With PBE, we obtain for a Se substitutional on P in Ga2PAs (#156) (site fraction 1/9) (remark: doubtful) a ΔE_sub of 0.3 eV. With PBE, we obtain for W substituting for Hf (site 5 of 5) in Hf7TiC4N4 (Pmm2) (1 in 14) a ΔE_sub of 3.4 eV.